Simulation summary

Formula  Symmetry  System  Theory  Remark  Phonon thermal conductivity at 200 K [W/mK]  Phonon thermal conductivity at 400 K [W/mK]  Phonon thermal conductivity at 600 K [W/mK]
InP  -  Li interstitial (Li(i)), 1×10²⁰ cm⁻³ of defects in the +1 charge state, neglecting phonon-carrier scattering  HSE06 (partly with r²SCAN force constants) + T-matrix and Boltzmann transport  the same calculation in r2SCAN missed its lab check on dopants that give free carriers; the defect's scattering is probably a little low  71.9  35.5  22.6
alpha-Al2O3  R-3c, #167  H interstitial (H(i)), q = +1, defect density 1×10²⁰ cm⁻³, without phonon-carrier scattering, orientational average  r²SCAN + T-matrix and Boltzmann transport  this method missed its lab check on dopants that give free carriers; the defect's scattering is probably a little low  67.3  25.5  16.4
wurtzite AlN  P63mc  As on Al's site, neutral, 1e20 defects/cm³, averaged over directions  HSE06 (partly with r²SCAN force constants) + T-matrix and Boltzmann transport  the same calculation in r2SCAN missed its lab check  163  95.6  70.6
4H-SiC  P63mc  Rh on C's site, 4H polytype, quasi-cubic (k) C site, charge +1, no free-carrier scattering, 1e20 defects/cm³, averaged over directions  r²SCAN + T-matrix and Boltzmann transport  this method missed its lab check on dopants that give free carriers; the defect's scattering is probably a little low  185  104  76.8
zinc blende Ge0.5Si0.5  -  B interstitial (B(i)), ordered structure, +1 charge state, defect concentration 1×10²⁰ cm⁻³, electron-phonon scattering neglected  HSE06 (partly with r²SCAN force constants) + T-matrix and Boltzmann transport  the same calculation in r2SCAN missed its lab check on dopants that give free carriers; from a small supercell, whose images affect the defect strongly; the real, disordered material conducts heat much less well  126  64.3  44.6
Si  -  substitutional H (H(Si)), defect charge +1, off-center H resembling an interstitial next to a vacancy, scattering by free carriers excluded, 1e20 defects per cm³  r²SCAN + T-matrix and Boltzmann transport  this method missed its lab check on dopants that give free carriers; rough, as an atom is too loosely held to be harmonic  61.9  39.5  30.1
zinc-blende GaAs  F-43m  Pd on Ga's site, charge -1, no free-carrier scattering, 1e20 defects/cm³  HSE06 (partly with r²SCAN force constants) + T-matrix and Boltzmann transport  the same calculation in r2SCAN missed its lab check on dopants that give free carriers; the defect's scattering is probably a little low; rough, as its electronic state depends on the k-points; rough, as an atom is too loosely held to be harmonic; the force constants are rough  26.4  16.7  12.3
GaN  -  Sb dopant on a Ga site (Sb(Ga)), q = +2, defect density 1×10²⁰ cm⁻³, without phonon-carrier scattering, orientational average  HSE06 (partly with r²SCAN force constants) + T-matrix and Boltzmann transport  the same calculation in r2SCAN missed its lab check on dopants that give free carriers; the defect's scattering is probably a little low  236  116  79.0
diamond (C)  -  substitutional Zn (Zn(C)), q = +1, S = 3/2, without phonon–carrier scattering, n_def = 1×10²⁰ cm⁻³  HSE06 (partly with r²SCAN force constants) + T-matrix and Boltzmann transport  the same calculation in r2SCAN missed its lab check on dopants that give free carriers; leaves out scattering by the defect's spin or reorientation; from a small supercell, whose images affect the defect strongly  1010  563  484
ZnInGaO4  R3m, #160  vacant O lattice site, 1×10^20 uncharged defects per cm³ at O positions with 3 Ga and 1 Zn in the first shell, ordered lattice, mean over all directions  HSE06 (partly with r²SCAN force constants) + T-matrix and Boltzmann transport  the same calculation in r2SCAN missed its lab check; the real, disordered material conducts heat much less well; a lower structure may have been missed; this charge state may not be the stable one  35.4  15.7  10.2
Ge  -  substitutional Mg (Mg(Ge)), 1×10²⁰ cm⁻³ of defects in the -2 charge state, neglecting phonon-carrier scattering  r²SCAN + T-matrix and Boltzmann transport  this method missed its lab check on dopants that give free carriers  49.3  28.2  19.9
β-Si3N4  P63/m, #176  P dopant on a N site (P(N)), direction-averaged, off-center P_N⁰ on 6h, n_def = 1×10^20 cm^-3  PBEsol (partly with r²SCAN force constants) + T-matrix and Boltzmann transport  the same calculation in r2SCAN missed its lab check; may not be converged in the phonon mesh; this method makes the pure crystal's conductivity far too high  121  65.4  45.7